Simulation summary

## single Bi adatom on a freestanding 1T-ZrS2 monolayer
hybrid DFT (HSE06) results
remark: such sites, shapes and spins missed their lab check
overall spin moment when the charge is +2: 1 Bohr magnetons
distance from Bi to the nearest S atom, charge state q = +2: 2.56 Å
out-of-plane height of Bi above the monolayer's outer atomic plane in the +2 charge state: 1.86 Å
Bader net charge on bismuth in charge state +2: 1.09 e
distance from Bi to the nearest S atom, charge state q = +1: 2.58 Å
out-of-plane height of Bi above the monolayer's outer atomic plane in the +1 charge state: 1.78 Å

## V_O + H near the interface of a-Al2O3 on a-InGa3Zn2O8, 0.8 Å into the amorphous InGa3Zn2O8 from interface 2
hybrid DFT (HSE06) results
remark: one site in one model; the passivant doesn't stay bonded at the defect
net spin moment, q = +1: 0.00 Bohr magnetons
distance from the H atom to its nearest bonded neighbor, O, in the +1 charge state: 0.999 Å
atomic charge of H in the intrinsic atomic orbital basis, charge state +1: 0.36 e

## near-interface O vacancy in SiO2/Si(001), 0.2 Å into the Si from interface 2, at a site bonded to 2 Si
hybrid DFT (HSE06) results
remark: one site in one model
net spin moment, q = +2: 0.00 Bohr magnetons
closest Si–Si distance across the vacancy at charge +2: 4.24 Å

## V_O near the orthorhombic Hf0.5Zr0.5O2(100)/amorphous SiO2 interface, 3.0 Å into the orthorhombic Hf0.5Zr0.5O2 from interface 1, at a site bonded to 2 Hf + 2 Zr
hybrid DFT (HSE06) results
remark: one site in one model
net spin moment, q = +2: 0.00 Bohr magnetons
closest Hf–Hf distance across the vacancy at charge +2: 3.65 Å

## interstitial vanadium inside the layer in free-standing monolayer 2H-MoS2
hybrid DFT (HSE06) results
remark: the same atoms are lower as another defect; such sites, shapes and spins missed their lab check
overall spin moment when the charge is +1: 0.0 Bohr magnetons
distance from V to the nearest Mo atom, charge state q = +1: 2.26 Å
Bader net charge on vanadium in charge state +1: 1.19 e
overall spin moment when the charge is 0: 1 Bohr magnetons
distance from V to the nearest Mo atom, charge state q = 0: 2.03 Å
Bader net charge on vanadium in charge state 0: 1.16 e

## an O vacancy near the interface of monoclinic HfO2(001) on amorphous SiO2, 0.8 Å into the monoclinic HfO2 from interface 2, at a site bonded to 2 Hf
hybrid DFT (HSE06) results
remark: one site in one model
net spin moment, q = -2: 0.00 Bohr magnetons
closest Hf–Hf distance across the vacancy at charge -2: 3.05 Å
maximum on-site spin moment from Hirshfeld partitioning, on Hf, charge state -2: 0.12 Bohr magnetons

## oxygen adatom on a free-standing trigonal-prismatic (2H) WTe2 monolayer
hybrid DFT (HSE06) results
remark: the same atoms are lower as another defect; such sites, shapes and spins missed their lab check
overall spin moment when the charge is 0: 0.0 Bohr magnetons
distance from O to the nearest Te atom, charge state q = 0: 1.82 Å
out-of-plane height of O above the monolayer's outer atomic plane in the 0 charge state: 1.52 Å
Bader net charge on oxygen in charge state 0: -1.10 e
overall spin moment when the charge is -1: 1 Bohr magnetons
distance from O to the nearest Te atom, charge state q = -1: 1.83 Å

## non-bridging O bonded to one Al near the a-Al2O3/1L WSe2 interface, 1.0 Å into the amorphous Al2O3 from interface 2
HSE06+D3(BJ) results
remark: one site in one model
net spin moment, q = 0: 1 Bohr magnetons
distance from the O atom to its nearest bonded neighbor, Al, in the 0 charge state: 1.788 Å
atomic charge of O in the intrinsic atomic orbital basis, charge state 0: -0.59 e
maximum on-site spin moment from Hirshfeld partitioning, on O, charge state 0: 0.80 Bohr magnetons

## free-standing graphene sheet with a six-atom vacancy (one ring), O substituted at its 6 edge sites and one O2 molecule on top, in its well within the opening
RPBE-D3(0) on r2SCAN+rVV10 geometries results
total spin magnetic moment: 2 Bohr magnetons

## missing O atom with N added, near the boundary of amorphous SiO2 on amorphous InGaZnO4 (model 2), 1.3 Å into the amorphous InGaZnO4 from interface 2
hybrid DFT (HSE06) results
remark: one site in one model
net spin moment, q = +1: 0.00 Bohr magnetons
distance from the N atom to its nearest bonded neighbor, O, in the +1 charge state: 1.502 Å
atomic charge of N in the intrinsic atomic orbital basis, charge state +1: -0.69 e

## N on O's site with added H near the interface of amorphous HfO2 on amorphous In3GaZn2O8, 6.4 Å into the amorphous In3GaZn2O8 from interface 1
hybrid DFT (HSE06) results
remark: one site in one model; the passivant doesn't stay bonded at the defect
net spin moment, q = +1: 1 Bohr magnetons
maximum on-site spin moment from Hirshfeld partitioning, on N, charge state +1: 0.78 Bohr magnetons

## a Si dangling bond (backed by two Si and one O) near the interface of SiO2 on Si0.75Ge0.25(001) strained to Si, 0.8 Å into the Si0.75Ge0.25 from interface 2
hybrid DFT (HSE06) results
remark: one site in one model
net spin moment, q = -1: 0.00 Bohr magnetons
distance from the Si atom to its nearest bonded neighbor, O, in the -1 charge state: 1.682 Å
atomic charge of Si in the intrinsic atomic orbital basis, charge state -1: 0.26 e

## V_N near the Si3N4/GaN interface on the polar faces of GaN, 3.7 Å into the amorphous Si3N4 from interface 1, the Ga face, (0001), of GaN against Si3N4, at a site bonded to 3 Si
hybrid DFT (HSE06) results
remark: one site in one model; the defect moves or rebonds away from this site
net spin moment, q = -1: 0.00 Bohr magnetons
closest Si–Si distance across the vacancy at charge -1: 2.30 Å

## extra magnesium atom in amorphous hydrogenated silicon carbide (a-SiC:H) with H content of 42%, charge 0, mean over cells
DFT (r2SCAN) results
remark: the glass is a bond-switching model
net spin moment at the transition state of migration: 0 Bohr magnetons
nearest-neighbor distance of Mg at the transition state of migration: 1.88 Å
transition-state strain energy of the glass matrix for migration: 2.74 eV

## Si on W's site in free-standing monolayer WSi2N4
hybrid DFT (HSE06) results
remark: may be a broken-symmetry spin state; such sites, shapes and spins missed their lab check
overall spin moment when the charge is 0: 0.0 Bohr magnetons

## Si dangling bond back-bonded to two Si and one O near the interface of the HfO2/SiO2/Si(001) stack, 0.6 Å into the Si from interface 1, the upper (001) face of Si against SiO2
hybrid DFT (HSE06) results
remark: one site in one model
net spin moment, q = -1: 0.00 Bohr magnetons
distance from the Si atom to its nearest bonded neighbor, O, in the -1 charge state: 1.739 Å
atomic charge of Si in the intrinsic atomic orbital basis, charge state -1: 0.17 e